First-principles data

Substitutional Pd on the Sb site (Pd$_{Sb}$) in famatinite Cu$_{3}$SbS$_{4}$ (1 of 4 replaced) was studied in HSE06 hybrid DFT (remark: doubtful: it includes the strain energy of another functional's geometry), where its substitutional energy equals 1.70 eV.
Within SevenNet-0 (machine-learned potential), substitutional Hf on the Nb site (Hf$_{Nb}$) in tetragonal NbRh [P4/mmm] (1 of 16 replaced) is found to have a substitutional energy of -0.88 eV.
Ni substituting for Mn in MnB [Cmcm] (1 in 12) was studied in r2SCAN meta-GGA, where its substitutional energy equals 0.72 eV.
Cd substituting for Zn in ZnC2O4 [P21/c] (1 in 4) was studied in r2SCAN+D3(BJ), where its substitutional energy equals 0.56 eV.
Substitutional Mn on the Zr site (Mn$_{Zr}$) in trigonal Hf$_{3}$Zr$_{3}$IrSb$_{2}$ [P31m] (1 of 9 replaced) was studied in GGA-PBEsol, where its substitutional energy equals 2.25 eV.
Within SevenNet-0 (machine-learned potential), O substituting for N in Zr4N [Pm-3m] (1 in 8) is found to have a substitutional energy of -1.16 eV.
Substitutional Ba on the Sc site (Ba$_{Sc}$) in ScAlO$_{3}$ perovskite (1 of 8 replaced) was studied in r2SCAN meta-GGA (remark: doubtful: two programs disagree under PBEsol), where its substitutional energy equals 6.89 eV.
Cl substituting for S in Cu2ZnSnSSe3 [P1] (1 in 4) was studied in r2SCAN meta-GGA, where its substitutional energy equals 0.44 eV.
Substitutional Ge on the Al site (Ge$_{Al}$) (site 2 of 7) in rhombohedral Al$_{7}$P$_{3}$As$_{4}$ [R3m] (1 of 21 replaced) was studied in r2SCAN meta-GGA, where its substitutional energy equals 2.26 eV.
Within GGA-PBEsol, substitutional Na on the Ca site (Na$_{Ca}$) in cubic CaAgCu$_{4}$ [F-43m] (1 of 4 replaced) is found to have a substitutional energy of 1.23 eV.
Substitutional I on the Se site (I$_{Se}$) (site 5 of 5) in trigonal ZrPt$_{3}$Se$_{5}$Te$_{3}$ [P3m1] (1 of 15 replaced) was studied in r2SCAN+rVV10, where its substitutional energy equals 0.34 eV.
Within GGA-PBEsol, substitutional F (F$_{Si}$) (site 2 of 3) in open-framework Si (Si24) (1 of 36 replaced) is found to have a substitutional energy of -1.12 eV.
Within SOGGA, substitutional As on the Si site (As$_{Si}$) (4-fold site) in tetragonal Ba$_{2}$MgAu$_{4}$Si$_{3}$ [P-4m2] (1 of 12 replaced) (remark: doubtful: it includes the strain energy of another functional's geometry) is found to have a substitutional energy of -0.36 eV.
Within HSE06 hybrid DFT, a Cu_Si center in tetragonal Ni2TbSi2 [I4/mmm] (substituted fraction x = 1/10) (remark: doubtful: it includes the strain energy of another functional's geometry) is found to have a substitutional energy of -5.24 eV.
Within r2SCAN meta-GGA, Sb substituting for Si in MgCu2SiS2Se2 [Fmm2] (1 in 4) is found to have a substitutional energy of 2.21 eV.
Within PET-OMat-S (machine-learned potential), substitutional Hg on the Cd site (Hg$_{Cd}$) in wurtzite CdSe [P6$_{3}$mc] (1 of 18 replaced) is found to have a substitutional energy of 0.89 eV.
Within r2SCAN meta-GGA, substitutional Te on the As site (Te$_{As}$) in trigonal In$_{5}$GaAsSb$_{5}$ [P3m1] (1 of 4 replaced) (remark: doubtful) is found to have a substitutional energy of 0.10 eV.
Within r2SCAN meta-GGA, substitutional P on the O site (P$_{O}$) (3-fold site) in rhombohedral Mn$_{5}$O$_{8}$ [R-3m] (1 of 16 replaced) is found to have a substitutional energy of 3.19 eV.
Within HSE06 hybrid DFT, substitutional Cl on the Te site (Cl$_{Te}$) (site 6 of 7) in trigonal ScGeSb$_{3}$Te$_{7}$ [P3m1] (1 of 28 replaced) (remark: doubtful: it includes the strain energy of another functional's geometry) is found to have a substitutional energy of 0.01 eV.
P substituting for S in Co2AgS4 [I41/amd] (1 in 16) was studied in N12 (remark: doubtful: it includes the strain energy of another functional's geometry), where its substitutional energy equals 0.38 eV.
Within MACE-MPA-0 (machine-learned potential), B at the Zn position in chalcopyrite ZnSiAs₂ [No. 122] (on 1 of 8 sublattice sites) is found to have a substitutional energy of 1.80 eV.
Substitutional vanadium on the Ti site in tetragonal TiNb$_{2}$Mo$_{5}$ [I4/mmm] (1 of 4 replaced) was studied in BEEF-vdW (remark: doubtful: it includes the strain energy of another functional's geometry), where its substitutional energy equals 0.09 eV.
Re substituting for Ta in alpha-Ta2C [P-3m1] (1 in 18) was studied in MS0 (remark: doubtful: it includes the strain energy of another functional's geometry), where its substitutional energy equals 1.34 eV.
Within PET-OMat-S (machine-learned potential), substitutional Bi on the Cd site (Bi$_{Cd}$) (site 2 of 3) in triclinic Cd$_{2}$HgS$_{3}$ [P1] (1 of 12 replaced) is found to have a substitutional energy of 1.29 eV.